Calculated properties

interlayer of carbon (8.1 atoms/nm²) sandwiched between two (111) surfaces of L1_2-ordered Al3Sc, layers listed bottom to top, parallel close-packed rows, the two electrodes aligned
functional: DFT-r2SCAN
remark: an idealized interface; a lower structure may exist
⟨q_Bader⟩ of interlayer C: -3.11 e
shortest C–Al interatomic distance: 1.99 Å
shortest C–Sc interatomic distance: 2.19 Å